Heusler Cu2ZrAl | r²SCAN | net spin moment: 0.00 Bohr magnetons per atom